{"compound": "H at the [11̄00](112̄4) STGB in hcp Ru (tilt axis [11̄00], boundary plane (112̄4))", "system": "on a Ru site at a distance of 1.0 Å from the grain boundary plane, 1 solute atom per 0.65 nm² of boundary", "method": "r2SCAN", "remark": "this method missed its lab check; the solute relaxes over 1 Å off that site", "E_seg relative to an interstitial site in bulk Ru (negative if bound) [eV]": 0.97}